Simulation summary

GGA-PBEsol predicts that orthorhombic ordered NiGe1.5Si0.5 in #39 (at 6 GPa) has a D(E) averaged from about 0.4 eV below to about 0.4 eV above E_F of 0.342 states/eV per atom. SCAN gives orthorhombic Zr3Pd3Al2Ga in #38 (Amm2 order with 33% unlike pairs) a D(E) averaged from about 0.4 eV below to about 0.4 eV above E_F of 0.430 states/eV per atom. BEEF-vdW predicts that rhombohedral Hf2Zr5C3N4 in #160 (at 12 GPa) has a D(E) averaged from about 0.4 eV below to about 0.4 eV above E_F of 0.239 states/eV per atom. HSEsol predicts that tetragonal Sc2Ni9Ga in #123 (-1.2% biaxial strain in the (001) plane) (remark: doubtful: the cells may be in different spin or electronic states, so their differences needn't come from the stated change) has a D(E) averaged from about 0.4 eV below to about 0.4 eV above E_F of 0.304 states/eV per atom, a spin polarization ratio near the Fermi energy of -52.01 %, a maximum local spin moment of 0.539 Bohr magnetons, an E_strain of 11.12 meV atom⁻¹ and a mean in-plane stress σ_∥ (positive = tensile) of -2.949 GPa. GGA-PBEsol gives orthorhombic Sc3HfCo4 in #47 (spins alternating (010) planes) (remark: doubtful) a D(E) averaged from about 0.4 eV below to about 0.4 eV above E_F of 0.683 states/eV per atom, a maximum local spin moment of 0.000 Bohr magnetons and a spin polarization ratio near the Fermi energy of 17.02 %. rMS-RPBEl predicts that tetragonal Rh5Co in #123 has a D(E) averaged from about 0.4 eV below to about 0.4 eV above E_F of 1.262 states/eV per atom and a maximum local spin moment of 1.968 Bohr magnetons. TASK predicts that rhombohedral Cd7SSe4Te2 in #166 has a D(E) averaged from about 0.4 eV below to about 0.4 eV above E_F of 0.112 states/eV per atom. GGA-PBEsol predicts that tetragonal Zr5Al3 in #140 (-1.5% uniaxial strain along [001]) (remark: doubtful: the average over energy may be far from the value at the Fermi level itself, and can even change the other way) has a D(E) averaged from about 0.4 eV below to about 0.4 eV above E_F of 1.097 states/eV per atom. r2SCAN meta-GGA gives tetragonal V4NO in #109 a D(E) averaged from about 0.4 eV below to about 0.4 eV above E_F of 0.767 states/eV per atom. GGA-PBEsol predicts that La4BiS7 in P-4m2 has a D(E) averaged from about 0.4 eV below to about 0.4 eV above E_F of 0.226 states/eV per atom. GGA-PBEsol gives triclinic Ti3Au3Zn3Al2Ga in #2 (P-1 order with 67% unlike pairs) a D(E) averaged from about 0.4 eV below to about 0.4 eV above E_F of 0.590 states/eV per atom. r2SCAN meta-GGA predicts that monoclinic Pd4In3Sn3 in #10 has a D(E) averaged from about 0.4 eV below to about 0.4 eV above E_F of 0.359 states/eV per atom and a configurational energy (P2/c ordering taken as zero) of -2.172 meV atom⁻¹. GGA-PBEsol predicts that orthorhombic MnCo5Al6 in #65 has a D(E) averaged from about 0.4 eV below to about 0.4 eV above E_F of 0.581 states/eV per atom, a spin polarization ratio near the Fermi energy of -39.55 % and a maximum local spin moment of 1.362 Bohr magnetons. OFR2 gives monoclinic NbZrPt2S8 in #12 a D(E) averaged from about 0.4 eV below to about 0.4 eV above E_F of 0.252 states/eV per atom. r2SCAN meta-GGA gives orthorhombic ordered Ta0.5Nb0.5Al3 in #38 a D(E) averaged from about 0.4 eV below to about 0.4 eV above E_F of 0.149 states/eV per atom and a configurational energy (P4/mmm ordering taken as zero) of -0.182 meV atom⁻¹. BEEF-vdW gives Ta2MnPt9 in P4/mmm a D(E) averaged from about 0.4 eV below to about 0.4 eV above E_F of 0.442 states/eV per atom, a spin polarization ratio near the Fermi energy of -2.25 % and a maximum local spin moment of 4.160 Bohr magnetons. GGA-PBEsol gives trigonal In3N2Sb in #157 (+2% uniaxial strain along [0001]) a D(E) averaged from about 0.4 eV below to about 0.4 eV above E_F of 0.238 states/eV per atom, an E_strain of 2.734 meV atom⁻¹ and a longitudinal stress in uniaxial tension (+) or compression (−) of 2.187 GPa. AM05 predicts that monoclinic Cd5Al2 in #15 has a D(E) averaged from about 0.4 eV below to about 0.4 eV above E_F of 0.341 states/eV per atom. SCAN predicts that monoclinic W2Pt2S3Se5 in #6 has a D(E) averaged from about 0.4 eV below to about 0.4 eV above E_F of 0.193 states/eV per atom. HSE06 hybrid DFT predicts that TaW4ZrN6 in P-6m2 has a D(E) averaged from about 0.4 eV below to about 0.4 eV above E_F of 0.327 states/eV per atom. r2SCAN meta-GGA gives ZrNbFe2P2 in Pmn21 (remark: doubtful: the average over energy may be far from the value at the Fermi level itself, and can even change the other way) a D(E) averaged from about 0.4 eV below to about 0.4 eV above E_F of 0.585 states/eV per atom. GGA-PBEsol gives BaCoBi2 in Cmcm (spins alternating (100) planes) a D(E) averaged from about 0.4 eV below to about 0.4 eV above E_F of 0.775 states/eV per atom, a maximum local spin moment of 0.000 Bohr magnetons and an energy difference ΔE relative to the calculation started from ferromagnetic (FM) order of 4.52 meV per Co atom. GAM gives ZrW2MoSe3S5 in Pm (+1% uniaxial strain along [100]) a D(E) averaged from about 0.4 eV below to about 0.4 eV above E_F of 0.296 states/eV per atom. DFT-LDA predicts that cubic InMn4NiSe8 in #216 has a D(E) averaged from about 0.4 eV below to about 0.4 eV above E_F of 0.577 states/eV per atom, a spin polarization ratio near the Fermi energy of 24.14 % and a maximum local spin moment of 3.854 Bohr magnetons. r2SCAN meta-GGA predicts that monoclinic V3Pt5 in #10 (on the lattice of Mn3Pt5) has a D(E) averaged from about 0.4 eV below to about 0.4 eV above E_F of 1.161 states/eV per atom. GGA-PBEsol predicts that monoclinic Cd2HgMg2S4Se in #5 (C2 order with 61% unlike pairs) has a D(E) averaged from about 0.4 eV below to about 0.4 eV above E_F of 0.135 states/eV per atom and a configurational energy (Imm2 ordering taken as zero) of 3.666 meV atom⁻¹. r2SCAN meta-GGA gives monoclinic Ga4Al2N5As in #8 (remark: doubtful) a D(E) averaged from about 0.4 eV below to about 0.4 eV above E_F of 0.034 states/eV per atom. r2SCAN meta-GGA predicts that orthorhombic V2TaNbO8 in #30 (at 12 GPa) has a D(E) averaged from about 0.4 eV below to about 0.4 eV above E_F of 0.201 states/eV per atom, a spin polarization ratio near the Fermi energy of 98.59 % and a maximum local spin moment of 1.753 Bohr magnetons. r2SCAN meta-GGA predicts that MnPd11 in Immm (+1.6% biaxial strain in the (001) plane) (remark: not the ground state) has a D(E) averaged from about 0.4 eV below to about 0.4 eV above E_F of 1.119 states/eV per atom, a spin polarization ratio near the Fermi energy of -20.60 % and a maximum local spin moment of 4.231 Bohr magnetons. r2SCAN meta-GGA gives Ag2ZnSnS2Te2 in Aem2 a D(E) averaged from about 0.4 eV below to about 0.4 eV above E_F of 0.289 states/eV per atom. r2SCAN meta-GGA predicts that orthorhombic YSc3Sb3Te in #38 has a D(E) averaged from about 0.4 eV below to about 0.4 eV above E_F of 0.342 states/eV per atom. r2SCAN meta-GGA gives MnCoPt6 in P4mm a D(E) averaged from about 0.4 eV below to about 0.4 eV above E_F of 0.771 states/eV per atom and a maximum local spin moment of 4.016 Bohr magnetons.